[derived from HSE06, and from the study of self-trapping (r2SCAN+rVV10, with the carrier's self-interaction removed)] orthorhombic Na2MgCl4 in Pbam: calculated bandgap minus the depth of the self-trapped hole (STH) level = 3.71 eV
[derived from HSE06, and from the study of self-trapping (r2SCAN+rVV10, with the carrier's self-interaction removed)] orthorhombic Cs3LiCuCl5 in Pnma: calculated bandgap minus the depth of the self-trapped hole (STH) level = 3.22 eV